## single CO molecule interacting with a perfect freestanding hexagonal SiO₂ bilayer
rev-vdW-DF2 on r²SCAN+rVV10 geometries results
remark: r2SCAN+rVV10 missed its lab check on the few such cases measured; partly strain, at r2SCAN+rVV10's lattice constant
energy at the translocation transition state relative to the isolated gas species and membrane: 0.77 eV
through-plane migration barrier (physisorbed state → TS): 0.87 eV
maximum energy along the penetration path relative to the in-pore well: 0.68 eV

## one H2 molecule on free-standing graphene with a divacancy whose 4 rim atoms are replaced by N
r²SCAN+rVV10 results
remark: r2SCAN+rVV10 missed its lab check on the few such cases measured; one such state, which may not be the lowest
energy relative to the free gas (dissociated and chemisorbed): -3.17 eV